Simulation summary

At the r²SCAN level, LiN3 in C2/m shows a heat of formation of -0.16 eV atom⁻¹. Experiment gives LiN3 (C2/m) a formation enthalpy of 2.6 kcal/mol (298 K). According to HSE, silver nickel gallium telluride (Ag2NiGa2Te5) in C2 has a magnetization M of 0.00 μB per atom.